gaseous ZrOI2, name: diiodooxozirconium by binary-encounter-Bethe (BEB) theory on G0W0 levels//ωB97X-D3(BJ) (remark: not checked against measurements) -> peak total electron-impact ionization cross section 16.8 Å², electron energy at the peak of the ionization cross section 60 eV
HfZrO4 in Pc, Mg on Hf's site next to N on O's site, polar orthorhombic phase, Hf and Zr in alternate (001) planes, charge +3, at a 3-fold site of O, C1 symmetry by PBEsol at r²SCAN's lattice -> mean distance from N to 2 O neighbours (for the defect's N) 1.270 Å
the gas-phase dissociative electron attachment e⁻ + GaMe3(NCMe) → GaMe2(NCMe) + CH3⁻, NCMe: acetonitrile by CCSD(T)//ωB97X-D3(BJ) (remark: not checked against measurements) -> thermochemical threshold energy at 0 K 3.29 eV
amorphous ternary oxide containing gallium and zinc in a mole ratio of 2 to 1, O atom (neighbours Ga at 1.82 Å (which has 4 O), Zn at 1.93 Å (4 O), Zn at 1.94 Å (4 O)), quenched structure 2, no defects, broadening of 1 eV, energy axis shifted so the ZnO peak matches experiment by r²SCAN with a full core hole (remark: not checked against measurements; a learned potential made the glass) -> peak cross-section of the O K-edge absorption (1st of 2 peaks) 1.23 Mb, peak cross-section of the O K-edge absorption (2nd of 2 peaks) 0.42 Mb
fluorinated monoclinic HfO₂(001) surface with 7.6 bridging F atoms per nm², F atom (bonded to N; one of 3 alike) of intact adsorbed NF3, θ = 0.95 nm⁻² by r²SCAN+rVV10 (remark: one of several forms of this termination; the surface is metastable, as it has a lower form; at best metastable, as a reacted form is lower) -> bond length F-N 1.36 Å, height above the adsorbate-free surface's top heavy atom 1.8 Å
a Si dangling bond (backed by one Ge, one O and one Si) near the interface of HfO2/SiO2 on Si0.5Ge0.5(001) strained to Si, 0.4 Å into the Si0.5Ge0.5 from interface 4, the lower (001) face of Si0.5Ge0.5 against SiO2, total charge 0, reaction: among the atoms of Si• + HF, a step that breaks Hf-F and forms Si-F by HISS (remark: one path at one site in one model; a more direct path may be much lower; not checked against measurements) -> energy of the transition state relative to the neutral dangling bond alone and HF in the gas -0.19 eV
Si₀.₅Ge₀.₅(100) with OH at each dimer's Si site and H at its Ge site, arranged on alternate sides of the dimer row, band of the bend of OH bonded to Si (mixed with the Si-O stretch of OH bonded to Si; motion of the slab's own bonds; 2 modes per cell) at the reacting site after the step O-H* + MoO2Cl2 → O-MoO2Cl* + HCl, 1.2 nm² supercell by GGA-PBEsol (remark: not checked against measurements; one random arrangement of the alloy; the product may have lower forms) -> infrared intensity (per cell, field normal to the surface) 12 km/mol
zinc-blende gallium arsenide, (O_{As}–B_{Ga}) defect complex, charge 0, spin 1/2, about C3v symmetry, nucleus: Ga with 4 As at 2.46 Å, 7.62 Å from the atom with the most spin, mean of 3 alike by PBEsol on HSE06 geometries (remark: this charge is never the stable one; the isotropic part lacks core polarization) -> isotropic ⁶⁹Ga hyperfine coupling a 37.3 MHz, axial ⁶⁹Ga hyperfine coupling b (A∥ = a + 2b) 0.98 MHz
4H-silicon carbide, (Ti_{Si}–Si_{C}) defect complex, 4H, q = +3, Cs symmetry by HSE06 at r²SCAN's lattice (remark: the ground state's spin is unsure) -> mean distance from Si to 3 C neighbours (for the defect's Si) 1.853 Å
HfSSe (Se-Hf-S from the top) on HfS₂ in the AbC BcA stacking, atomic planes listed from the bottom, A/B/C for anions, layers strained to share one in-plane unit cell by rev-vdW-DF2 (remark: not checked against measurements; sensitive to the choice of valence shells) -> energy relative to AbC AbC stacking 26.33 meV per unit cell, interlayer spacing between the facing atomic planes 3.093 Å
fivefold site of ScF₃(100), top Sc atom (originally bonded to 5 F) carrying 1 N2H4, surface unit cell of 1.62 nm² by r²SCAN+rVV10 (remark: includes a rearrangement of the surface) -> Bader charge of the Sc atom 2.22 e, total Bader charge of the ligands 0.21 e, outward displacement of the Sc atom 0.06 Å, length of the Sc atom's shortest bond to the surface 2.02 Å, number of the Sc atom's remaining bonds to the surface 5
aqueous-phase rupture of the Si–H bond of SiF₃-H by the OH⁻ anion, with the N(CH₃)₄⁺ cation, associative mechanism, 3 additional explicit waters, preformed etchant complex at 1 mol/L by ωB97M-V/C-PCM//B3LYP-D4 (remark: this method missed its lab check; no saddle was found, so a constrained structure stands in for it) -> Gibbs energy of the first transition state relative to the separated reactants (Si-O forms, 25 °C) 28.2 kJ/mol